{"formula": "rhombohedral Y3Fe8Ni", "sg": "R-3m", "xc": "DFT-r2SCAN", "net magnetic moment [μB per atom]": 1.5}